Computed values

rev-vdW-DF2 run on α-cristobalite SiO2(101) surface with 4.9 single silanol groups per nm², band of the antisymmetric N-C stretch of CH2 bonded to C and N (mixed with the skeletal bend at CH2 bonded to two C; one mode per cell) at the reacting site after the step O-H* + SiMe3(NC4H8) → O-SiMe2(NC4H8)* + CH4, 1.6 nm² cell (remark: not checked against measurements; the product may have lower forms) finished: IR intensity per cell with the field normal to the surface = 35 km/mol
r²SCAN+rVV10 run on restructured amorphous InGaZnO4 surface bearing OH groups following uptake of 5.2 HCl per nm², 1.16 nm² cell (remark: a rebuilt layer, which a real surface needn't reach; one patch of a glass that a learned potential made) finished: d_bb(In–O), mean over intact back bonds, after modification, surface In bonded to 1 added Cl = 2.188 Å
rev-vdW-DF2 run on the reaction AlHCl* → AlCl* + H* on Al/Cu-terminated η2-CuAl(001) (axes b < c < a) (remark: this method puts whole depositions too far uphill) finished: reaction energy for separately adsorbed reactants and products = 0.19 eV
r²SCAN+rVV10 with HSE06 band edges run on stibnite (antimony trisulfide), interstitial Li (remark: the carriers may be the host's own; a lower state may be missing; a further charge may be stable) finished: sole stable charge state = 1 e